dissociative electron attachment to gas-phase Cu(OAc)2 yielding rearranged Cu(OAc)⁻ and OAc
functional: PBE0-D3(BJ)//ωB97X-D3(BJ)
remark: not checked against measurements
thermochemical threshold energy at 0 K: 2.42 eV